FeBiI (space group Pmn21), (100) surface, 5.6 Å film | PBE | DOS within ~0.2 eV of EF: 0.554 states/eV per atom | spin polarization near EF: -39.49 % | highest spin magnetic moment among all atomic sites: 2.568 μ_B
PtAl, slab cut parallel to the (110) plane, around 13 Å in thickness | PBEsol | DOS within ~0.2 eV of EF: 0.353 states/eV per atom
zinc germanium arsenide (space group R3m, no. 160), (11-20) facet, 6.0 Å thick | PBE | DOS within ~0.2 eV of EF: 0.391 states/eV per atom
KVSe2 (space group C2/c), (001) surface, 10.4 Å film | PBE | DOS within ~0.2 eV of EF: 0.831 states/eV per atom
B11 TiCu, (001) facet, 5.8 Å thick | PBEsol | DOS within ~0.2 eV of EF: 2.279 states/eV per atom
PbGe2C (space group P-6m2, no. 187), (11-20) facet, 5.9 Å thick | LDA | DOS within ~0.2 eV of EF: 0.367 states/eV per atom
MnNiAl2 (space group P4/mmm, no. 123), (110) facet, 4.0 Å thick | r2SCAN | DOS within ~0.2 eV of EF: 0.528 states/eV per atom | spin polarization near EF: -5.07 % | highest spin magnetic moment among all atomic sites: 3.950 μ_B
Ta3CN2 (space group Amm2), (010) surface, 4.6 Å film | PW91 | DOS within ~0.2 eV of EF: 1.067 states/eV per atom
ordered W0.5Mo0.5Si2 (space group C2/m, no. 12), (100) facet, 8.1 Å thick | r2SCAN | DOS within ~0.2 eV of EF: 0.512 states/eV per atom
L10 CuNi (space group P4/mmm, no. 123) | PBEsol (remark: doubtful) | DOS within ~0.2 eV of EF: 1.154 states/eV per atom
InAl6 (space group C2/m, no. 12), (100) facet, 4.7 Å thick | PBE | DOS within ~0.2 eV of EF: 0.433 states/eV per atom
AgCu2 (space group P-3m1, no. 164), (10-10) facet, 11.7 Å thick | PBEsol+D3(BJ) | DOS within ~0.2 eV of EF: 0.293 states/eV per atom